Calculated properties

PtVMoS6 (space group Cm) (at 1 GPa) was studied in r2SCAN+rVV10, where its average volume per atom equals 17.4 Å^3/atom.

Within GGA-PBEsol, Al5As4Bi (space group I-4) is found to have an average volume per atom of 24.5 Å^3/atom.

Sc3HfCd4 (space group P4/mmm) was studied in r2SCAN+SOC, where its ΔEf equals -0.24 eV/atom.

Y3ZnN (space group P4/mmm) was studied in GGA-PBEsol, where its ΔEf equals -0.82 eV/atom.

Within LDA, trigonal RhGe4 (space group P3_121, no. 152) (remark: doubtful: it includes the strain energy of another functional's geometry) is found to have a ΔEf of -0.24 eV/atom.

hexagonal manganese silicon nitride (space group P6_3/mmc, no. 194) was studied in GGA-PBEsol (remark: not the ground state), where its transverse elastic wave velocity in the polycrystal equals 5.080 km/s and its θD^el equals 786.9 K.

Ga4Al4N5As3 (space group P3m1) was studied in r²SCAN, where its density of states N(E) averaged over approximately EF ± 0.4 eV equals 0.162 states/eV per atom.

Within PET-MAD-S 1.6 (machine-learned potential), Ti2ZrTaW4Si4 (space group Amm2) is found to have a bulk modulus B of 202 GPa.

tetragonal Mg4S2SeTe (space group I-42m, no. 121) was studied in GGA-PBEsol, where its ΔEf equals -1.19 eV/atom.

tetragonal WFe4 (space group I4/m, no. 87) was studied in r²SCAN (remark: doubtful), where its density equals 12.11 g/cm³, its average nearest-neighbor distance ⟨dNN⟩ equals 2.392 Å, its unit-cell parameter a equals 5.635 Å, its c equals 3.516 Å and its mean distance between the iron site and the 12 closest atoms equals 2.504 Å.

Within r2SCANh, orthorhombic ordered SnSe0.75Te0.25 (space group Cmmm, no. 65) (under biaxial strain of -1.2% in the (010) plane) is found to have a calculated Eg of 0.22 eV.

monoclinic Ti2Ta2Se7Te (space group Pm, no. 6) (under biaxial strain of -2% in the (001) plane) was studied in r2SCAN+D3(BJ), where its average volume per atom equals 22.0 Å^3/atom.

Within rVV10, triclinic C4Cl4S3 (space group P-1, no. 2) (under biaxial strain of -0.75% in the (001) plane) is found to have a total energy per atom referenced to zero strain of 0.279 meV per atom and a mean in-plane stress σ∥ (positive = tensile) of -0.234 GPa.

trigonal Sr3Y2MoO9 (space group P-3m1, no. 164) was studied in r²SCAN, where its average volume per atom equals 14.9 Å^3/atom.

tetragonal SrZnBiF (space group P4/nmm, no. 129) (under biaxial strain of +1% in the (001) plane) was studied in r2SCAN+SOC, where its average volume per atom equals 23.0 Å^3/atom.

Within r²SCAN, CsKO8BrCl (space group R3m) is found to have an average volume per atom of 17.7 Å^3/atom.

orthorhombic WNbRe2Te8 (space group Imm2, no. 44) was studied in SG4 (remark: doubtful: the average over energy may be far from the value at the Fermi level itself, and can even change the other way), where its density of states N(E) averaged over approximately EF ± 0.4 eV equals 0.584 states/eV per atom.

Within rVV10, orthorhombic CoC4N2H4F2 (space group Cmmm, no. 65) (remark: not the ground state) is found to have a largest on-site spin moment of 2.634 Bohr magnetons.

Within GGA-PBEsol, orthorhombic ordered Mg0.2Zn0.8O (space group Immm, no. 71) (under biaxial strain of +1% in the (001) plane) is found to have a conduction-band effective mass of 0.20 mₑ.

monoclinic Cu2GaMnSe4 (space group C2, no. 5) was studied in SOGGA11, where its magnetic moment equals 0.50 μB per atom.

Within r2SCAN+SOC, monoclinic SrAg2Se2 (space group C2/c, no. 15) is found to have a reciprocal of the direction-averaged inverse hole effective mass of 0.580 mₑ.

Within r²SCAN, tetragonal SrZrSb (space group I4/mmm, no. 139) (under biaxial strain of +1.2% in the (001) plane) is found to have a density of states N(E) averaged over approximately EF ± 0.2 eV of 0.930 states/eV per atom, a total energy per atom referenced to zero strain of 2.485 meV per atom and a mean in-plane stress σ∥ (positive = tensile) of 1.100 GPa.

cubic PbSrAsSbO6 (space group F-43m, no. 216) was studied in HLE17 (remark: doubtful), where its reciprocal of the direction-averaged inverse hole effective mass equals 0.731 mₑ.

Within OFR2, cubic MgHfNi4 (space group F-43m, no. 216) ((001) plane strained biaxially by -3.6%, remaining dimensions unchanged) is found to have a density of states N(E) averaged over approximately EF ± 0.2 eV of 0.616 states/eV per atom, a total energy per atom referenced to zero strain of 45.59 meV per atom and a mean in-plane stress σ∥ (positive = tensile) of -16.95 GPa.